Simulation summary

Crystal	Space group	Case	Method	Remark	Result
NiCuZnAl	F-43m	(110) surface	the study of adsorption in HSE06 (starting from r²SCAN's structures)	-	hydrogen adsorption energy calculated with the HSE06 hybrid functional -0.34 eV
TiMo2In2C2 (0001) surface	P63/mmc, #194	-	the study of adsorption in HSE06 (starting from r²SCAN's structures)	-	hydrogen adsorption energy calculated with the HSE06 hybrid functional 0.03 eV
Nb2MoIn (001) surface	P4/nmm, #129	-	the study of adsorption in HSE06 (starting from r²SCAN's structures)	-	hydrogen adsorption energy calculated with the HSE06 hybrid functional 0.25 eV
fcc platinum (111) surface	-	-	the study of adsorption in HSE06 (starting from r²SCAN's structures)	-	hydrogen adsorption energy calculated with the HSE06 hybrid functional -0.63 eV; energy of adsorption of CO from the Heyd–Scuseria–Ernzerhof (HSE06) functional -1.97 eV; ΔE_ads(H) − ΔE_ads(CO) (HSE06) 1.33 eV
Pt3In2 (0001) surface	P63/mmc, #194	-	the study of adsorption in HSE06 (starting from r²SCAN's structures)	-	hydrogen adsorption energy calculated with the HSE06 hybrid functional -0.69 eV; sulfur adsorption energy calculated with the HSE06 hybrid functional -0.33 eV; ΔΔE_ads(H − S) from HSE06 hybrid DFT -0.36 eV
Ba3Pb2O3 (001) surface	I4/mmm, #139	-	the study of adsorption in HSE06 (starting from r²SCAN+rVV10's structures)	on one of two sides that nearly tie	hydrogen adsorption energy calculated with the HSE06 hybrid functional 0.69 eV
PdTiF6	R-3	(01-12) surface, slab: large	the study of adsorption in HSE06 (starting from r²SCAN's structures)	-	hydrogen adsorption energy calculated with the HSE06 hybrid functional 0.11 eV
Rh5AgIn6	Pmmm	(001) surface	the study of adsorption in HSE06 (starting from r²SCAN+rVV10's structures)	-	hydrogen adsorption energy calculated with the HSE06 hybrid functional -0.49 eV
gallium mononitride (GaN)	Pm-3n, #223	(110)-oriented surface, slab: large	the study of adsorption in HSE06 (starting from r²SCAN's structures)	-	hydrogen adsorption energy calculated with the HSE06 hybrid functional -0.65 eV
Ta3Al2C	P4132	(110) surface	the study of adsorption in HSE06 (starting from r²SCAN's structures)	-	hydrogen adsorption energy calculated with the HSE06 hybrid functional -1.36 eV; nitrogen adsorption energy calculated with the HSE06 hybrid functional -1.95 eV; ΔΔE_ads(H − N) from HSE06 hybrid DFT 0.59 eV
Ni2AlSi3 (111) surface	Pn-3m, #224	-	the study of adsorption in HSE06 (starting from r²SCAN's structures)	-	hydrogen adsorption energy calculated with the HSE06 hybrid functional -0.25 eV
Cu5Au3Te	Cmcm	(010) surface	the study of adsorption in HSE06 (starting from r²SCAN's structures)	-	hydrogen adsorption energy calculated with the HSE06 hybrid functional 0.31 eV; energy of adsorption of CO from the Heyd–Scuseria–Ernzerhof (HSE06) functional -0.01 eV; ΔE_ads(H) − ΔE_ads(CO) (HSE06) 0.32 eV
NiCuAl3 (11-20) surface	P-3m1, #164	-	the study of adsorption in HSE06 (starting from r²SCAN's structures)	-	hydrogen adsorption energy calculated with the HSE06 hybrid functional -0.43 eV
CuGaSi2P4 (100) surface	I-4, #82	slab: large	the study of adsorption in HSE06 (starting from r²SCAN's structures)	at this coverage	hydrogen adsorption energy calculated with the HSE06 hybrid functional -0.08 eV
Cu3AsSeS3	Cm	(021) surface	the study of adsorption in HSE06 (starting from r²SCAN's structures)	-	hydrogen adsorption energy calculated with the HSE06 hybrid functional -1.21 eV; energy of adsorption of CH3 from the Heyd–Scuseria–Ernzerhof (HSE06) functional -0.41 eV; ΔE_ads(H) − ΔE_ads(CH3) (HSE06) -0.80 eV
ScPt9In4 (0001) surface	P63/mmc, #194	-	the study of adsorption in HSE06 (starting from r²SCAN's structures)	-	hydrogen adsorption energy calculated with the HSE06 hybrid functional -0.74 eV; sulfur adsorption energy calculated with the HSE06 hybrid functional -1.42 eV; ΔΔE_ads(H − S) from HSE06 hybrid DFT 0.69 eV
Zr2CuBi3 (001) surface	P-4m2, #115	-	the study of adsorption in HSE06 (starting from r²SCAN's structures)	-	hydrogen adsorption energy calculated with the HSE06 hybrid functional -0.41 eV; sulfur adsorption energy calculated with the HSE06 hybrid functional -0.88 eV; ΔΔE_ads(H − S) from HSE06 hybrid DFT 0.48 eV
Ni3In2Sb (0001) surface	P3m1, #156	-	the study of adsorption in HSE06 (starting from r²SCAN's structures)	-	hydrogen adsorption energy calculated with the HSE06 hybrid functional -0.47 eV; sulfur adsorption energy calculated with the HSE06 hybrid functional -0.76 eV; ΔΔE_ads(H − S) from HSE06 hybrid DFT 0.29 eV
Hf4O2N3 (0001) surface	R-3m, #166	-	the study of adsorption in HSE06 (starting from r²SCAN's structures)	-	hydrogen adsorption energy calculated with the HSE06 hybrid functional 0.62 eV
3C-carborundum (110) surface	-	slab: large	the study of adsorption in HSE06 (starting from r²SCAN's structures)	at this coverage	hydrogen adsorption energy calculated with the HSE06 hybrid functional -1.07 eV
Cd2Cr3IrS8 (100) surface	P4332, #212	-	the study of adsorption in HSE06 (starting from r²SCAN's structures)	-	hydrogen adsorption energy calculated with the HSE06 hybrid functional -0.35 eV
SrZrO3	Pnma	(100) surface	the study of adsorption in HSE06 (starting from r²SCAN's structures)	-	hydrogen adsorption energy calculated with the HSE06 hybrid functional 0.85 eV
RhIr2S4 (100) surface	C2/m, #12	-	the study of adsorption in HSE06 (starting from r²SCAN+rVV10's structures)	-	hydrogen adsorption energy calculated with the HSE06 hybrid functional -1.08 eV; sulfur adsorption energy calculated with the HSE06 hybrid functional -0.88 eV; ΔΔE_ads(H − S) from HSE06 hybrid DFT -0.20 eV
TiAl2	C2/m	(001) surface	the study of adsorption in HSE06 (starting from r²SCAN's structures)	-	hydrogen adsorption energy calculated with the HSE06 hybrid functional -0.57 eV; nitrogen adsorption energy calculated with the HSE06 hybrid functional -1.54 eV; ΔΔE_ads(H − N) from HSE06 hybrid DFT 0.97 eV